DFT results

WNb3S8 (Cm) | r2SCAN+D3(BJ) | mean density of states in a window of roughly ±0.4 eV centred on EF: 0.532 states/eV per atom
AlWBa2O6 (I4/mmm), O_i^× center, 30-atom cell | HSE | mean density of states in a window of roughly ±0.4 eV centred on EF: 0.123 states/eV per atom
cubic Laves phase Co2Ti | vdW-DF3-opt1 | mean density of states in a window of roughly ±0.4 eV centred on EF: 1.385 states/eV per atom
HfCuSn (I4/mmm), Bi substituting for Sn, 1 in 10 | r2SCAN+rVV10 | mean density of states in a window of roughly ±0.4 eV centred on EF: 0.319 states/eV per atom
Sn4Ni15Sb (P4/mmm), Bi_Sn center (site 1 of 2), 25% Bi | revTPSS (remark: doubtful: the average over energy may be far from the value at the Fermi level itself, and can even change the other way) | mean density of states in a window of roughly ±0.4 eV centred on EF: 0.668 states/eV per atom
MoRu4Al3 (P4/mmm), neutral Al vacancy (site 2 of 3), 32-atom cell | GGA-PBEsol | mean density of states in a window of roughly ±0.4 eV centred on EF: 0.577 states/eV per atom
D019 Ir3W, Rh_W center, 1 in 6 | MS-PBEl | mean density of states in a window of roughly ±0.4 eV centred on EF: 0.699 states/eV per atom
PtCuCaGe2 (I-4m2), Na_Ca center, 1 in 5 | HSE | mean density of states in a window of roughly ±0.4 eV centred on EF: 0.351 states/eV per atom
GaAlIn2Sc8 (Imm2) | HSE | mean density of states in a window of roughly ±0.4 eV centred on EF: 0.854 states/eV per atom | ΔH_mix relative to Sc4InAl (P-6m2) and Sc4InGa (P-6m2): -2.871 meV per atom
In3CuPd12 (P4/mmm) | rVV10 | mean density of states in a window of roughly ±0.4 eV centred on EF: 0.859 states/eV per atom
AlPdCaSi2 (I-4m2), V_Si^× center, 45-atom cell | GGA-PBEsol | mean density of states in a window of roughly ±0.4 eV centred on EF: 0.252 states/eV per atom
In2Sc3Te6 (C2/m) | r2SCAN+rVV10+SOC | mean density of states in a window of roughly ±0.4 eV centred on EF: 0.257 states/eV per atom
Sc10Sb3As3 (P-62m), P_As center, 1 in 6 | DFT-LDA | mean density of states in a window of roughly ±0.4 eV centred on EF: 0.829 states/eV per atom
Sc4AuGa3 (P4/mmm), neutral Au-on-Ga antisite (site 1 of 2), 32-atom cell | r²SCAN | mean density of states in a window of roughly ±0.4 eV centred on EF: 0.600 states/eV per atom
TiTe (P4/nmm), neutral N interstitial, 32-atom cell | HSE06+D3(BJ) | mean density of states in a window of roughly ±0.4 eV centred on EF: 0.440 states/eV per atom
NiCo2TiSi5 (P3m1), Mn_Ti center, 1 in 4 | r²SCAN | mean density of states in a window of roughly ±0.4 eV centred on EF: 0.354 states/eV per atom | spin polarization near the Fermi level: 1.63 % | net spin magnetisation per cell: 1.84 μ_B | largest on-site spin moment: 2.854 μ_B
Sn3GeSi12 (Cm), In substituting for Sn (next to 3 Si and 1 Sn), 1 in 9 | HSE (remark: doubtful: the average over energy may be far from the value at the Fermi level itself, and can even change the other way) | mean density of states in a window of roughly ±0.4 eV centred on EF: 0.043 states/eV per atom
Bi2AuZr6 (P31m) | r²SCAN | mean density of states in a window of roughly ±0.4 eV centred on EF: 0.662 states/eV per atom
Zn4AuCa2Si3 (P-4m2), V_Si^× center (8-fold site), 30-atom cell | r²SCAN | mean density of states in a window of roughly ±0.4 eV centred on EF: 0.301 states/eV per atom
HfRuGa5 (P4/mmm) | OFR2 | mean density of states in a window of roughly ±0.4 eV centred on EF: 0.357 states/eV per atom
Al8Zr3Y (R3m), Nb_Zr center (next to 12 Al and 4 Zr), 1 in 12 | vdW-DF3-opt2 | mean density of states in a window of roughly ±0.4 eV centred on EF: 0.415 states/eV per atom
Ta2S3 (P6322), Nb_Ta center (site 1 of 3), 1 in 24 | HSE | mean density of states in a window of roughly ±0.4 eV centred on EF: 0.400 states/eV per atom
Ga2RhSc3 (P4/mmm), Sc_Ga^× center, 24-atom cell | HISS | mean density of states in a window of roughly ±0.4 eV centred on EF: 0.516 states/eV per atom
La2InGe2 (P4/mbm), Zr substituting for La, 6.25% Zr | HSE | mean density of states in a window of roughly ±0.4 eV centred on EF: 0.372 states/eV per atom